DFT results

| Crystal | Symmetry | System | Theory | Remark | Result |
|---|---|---|---|---|---|
| CoPt2Cu3 | Cmcm | - | PBEsol+DMFT | - | highest long-lived on-site d-electron moment in the paramagnetic (PM) phase 1.106 μB; max. instantaneous d moment 1.661 μB; quasiparticle mass enhancement factor m*/mb 2.292 |
| MnCo2Sn | #225 | -3% [110] uniaxial strain | DFT-HSE06 | - | theoretical band gap 0.00 eV |
| ordered In0.25Ga0.75N | #38 | (001) plane strained biaxially by -2% | DFT-r2SCAN | - | lattice parameter a 3.204 Å; cell parameter along the b axis 6.427 Å; length of lattice vector c 9.499 Å; mass density 6.453 g/cm³; average nearest-neighbor distance 1.960 Å; minimum first-shell distance around In 2.086 Å |
| MoRuRhPt | Pmmm | - | DFT-PBEsol | - | isotropic Poisson ratio (VRH) 0.264; speed of sound (longitudinal, polycrystalline) 6.149 km/s; speed of sound (shear waves, polycrystal) 3.483 km/s; θD from elastic constants 476.9 K |
| NaAlAsH | #186 | +1% [11-20] uniaxial strain | DFT-PBEsol | - | theoretical Eg^dir 2.323 eV |
| SrMn2Sb2 | #164 | (0001) biaxial strain, ε∥ = +2%, ε⊥ = 0 | SevenNet-l3i5 (machine-learned potential) | not the ground state | minimum optical phonon frequency ω_min at the Γ point (imaginary modes negative) 43.55 1/cm |
| ZnCdSe2 | P-4m2 | - | PET-OMat-S (machine-learned potential) | - | V/N 26.6 Å³ per atom |
| Al3BN2Sb2 | #156 | - | HISS | - | theoretical band gap 0.00 eV |